Simulation summary

ordered RuP₀.₅As₀.₅ (No. 26), (010) surface plane, film 13.0 angstroms in thickness by MACE-MPA-0 (machine-learned potential) -> specific surface energy 1.8 J m⁻²
pyrite-type tin dioxide, (001) surface plane, film 5.1 angstroms in thickness by MACE-MPA-0 (machine-learned potential) -> specific surface energy 1.3 J m⁻²